First-principles data

Formula & Symmetry & Case & Theory & Remark & Average electron effective mass [m_e] \\
\hline
MgCd2Hg2Te5 & Imm2 & +1.5% biaxial strain in the (001) plane & DFT-PBEsol & doubtful: the gap is so narrow that the bands may be inverted & 0.03 \\
C8H8N2O2 & C2/c & under an applied pressure of 3 GPa & rVV10 & - & 1.56 \\
Br4Cs2I2S & I4/mmm & - & TASK & - & 0.55 \\
KLuTe2 & R-3m & - & PBEsol+SOC & - & 0.42 \\
C10H10O2S2 & C2/c & (010) plane strained biaxially by +1.5%, remaining dimensions unchanged & r2SCAN+D3(BJ) & - & 2.45 \\
AtCl2I & P-1 & - & DFT (LDA) & doubtful & 0.82 \\
ScAgSe2 & P-3m1 & +1.5% biaxial strain in the (10-10) plane & mBJ & - & 0.66 \\
ordered Al0.5In0.5SiO3 & P312 & - & HSE03 & - & 0.52 \\
Cs2F6KRh & Fm-3m & - & MS2 & - & 2.21 \\
tetragonal zirconia & - & under +0.75% shear between [001] and [110] & DFT-PBEsol & - & 0.76 \\
ordered In0.125Ga0.875Se0.625S0.375 & P3m1 & - & r2SCAN+D3(BJ) & - & 0.19 \\
CdCu2SiTe4 & Ama2 & under +4.5% shear between [100] and [010] & DFT-PBEsol & doubtful: the gap is so narrow that the bands may be inverted & 0.07 \\
SiCl4 (silicon tetrachloride) & I-43m & - & MN15-L & - & 0.67 \\
C4H8N2O2Te & P-1 & - & r2SCAN+D3(BJ) & doubtful & 3.06 \\
Mg5SrTe6 & C2/m & - & DFT-PBEsol & - & 0.28 \\
CS2 (carbon disulfide) & P4_2/mnm & under biaxial strain of +2.25% in the (001) plane & mBEEF & - & 1.77 \\
ZnLuAlTe4 & I-4 & - & AM05 & - & 0.42 \\
Ca3TeO6 & R-3 & - & TASK & - & 0.77 \\
Ba2FeH6 & Fm-3m & - & DFT-PBEsol & doubtful & 1.19 \\
F6Ge4Te & R3 & - & r2SCAN+rVV10 & - & 0.75 \\
AuCl4Cs5 & C2/m & - & r2SCAN-L & doubtful & 1.13 \\
Al7As2Sb5 & R3m & under biaxial strain of +1% in the (0001) plane & DFT-PBEsol & - & 0.18 \\
MoO6SrTe & P312 & - & MS-PBEl & - & 2.17 \\
MgPbP2 & I-42d & +0.8% uniaxial strain along [001] & DFT-PBEsol & - & 0.06 \\